Within PBEsol, ordered Al<sub>0.5</sub>Ga<sub>0.5</sub>N [#160] ((0001) in-plane biaxial strain of -0.8%) is found to have a static permittivity of 9.3.
WNbSi<sub>2</sub> [#99] was studied in PET-OMAD-S (machine-learned potential) (remark: without LO-TO splitting), where its top optical phonon equals 352 cm⁻¹.
InCdBiBr<sub>4</sub>Cl<sub>2</sub> [#5] was studied in r²SCAN+SOC, where its hole mass (harmonic mean over directions) equals 0.740 m_e and its energy of mixing from InCdBiCl6 and InCdBiBr6 in the P312 structure equals 0.129 meV/atom.
BaAlBSnO<sub>6</sub> [#146] was studied in PBEsol, where its highest zone-centre vibration of the computed cell equals 1093 cm⁻¹.
Rb2Ag2TiSe4 [C222] was studied in DD-r²SCANH+SOC, where its calculated band gap equals 2.70 eV.
CaAgCu<sub>4</sub> [#216] was studied in vdW-DF3-opt2, where its density of states within about 0.2 eV of the Fermi level equals 0.484 states/eV per atom.
Within r2SCAN, Sr<sub>2</sub>Li<sub>2</sub>CoO<sub>2</sub>S<sub>2</sub> [#139] (+0.75% uniaxial deformation along [001]) is found to have a calculated band gap of 0.00 eV.
Within WC, LuZrTi<sub>4</sub>Co<sub>6</sub> [#139] (remark: doubtful: it includes the strain energy of another functional's geometry) is found to have an energy of formation of -0.32 eV per atom.